crystal  space group  theory  formation energy [eV per atom]
trigonal WBSe<sub>3</sub>  P-3m1  HSE06+D3  -0.5